First-principles data

GGA-PBEsol run on Sc5SnTe5 (C2/m) finished: minimum optical phonon frequency ω_min at the Γ point (imaginary modes negative) = 55.53 cm⁻¹
GGA-PBEsol run on LaYNi4Sn2 (No. 187) finished: minimum optical phonon frequency ω_min at the Γ point (imaginary modes negative) = 76.97 cm⁻¹
PET-MAD-S 1.6 (machine-learned potential) run on KCaBrI2 (No. 11) finished: minimum optical phonon frequency ω_min at the Γ point (imaginary modes negative) = 29.52 cm⁻¹
SevenNet-l3i5 (machine-learned potential) run on VTiSi4 (F222) finished: minimum optical phonon frequency ω_min at the Γ point (imaginary modes negative) = 129.8 cm⁻¹
SevenNet-l3i5 (machine-learned potential) run on Pd5Au4Ag2 (No. 2) finished: minimum optical phonon frequency ω_min at the Γ point (imaginary modes negative) = 55.43 cm⁻¹
SevenNet-l3i5 (machine-learned potential) run on CaAg2In (No. 194) finished: minimum optical phonon frequency ω_min at the Γ point (imaginary modes negative) = 14.87 cm⁻¹
PET-MAD-S 1.6 (machine-learned potential) run on BaAg2Zn2 (No. 139) finished: minimum optical phonon frequency ω_min at the Γ point (imaginary modes negative) = 51.42 cm⁻¹
GGA-PBEsol run on Hf5Zn (No. 65) finished: minimum optical phonon frequency ω_min at the Γ point (imaginary modes negative) = 88.27 cm⁻¹